Simulation summary

1. rhombohedral Ba₂SrPt₇B₂ (R3̄m): r2SCAN meta-GGA closest Pt–B contact distance 2.17 angstrom, minimum Pt–Pt interatomic distance 2.78 angstrom, closest Sr–Pt contact distance 3.19 angstrom, closest Ba–Pt contact distance 3.30 angstrom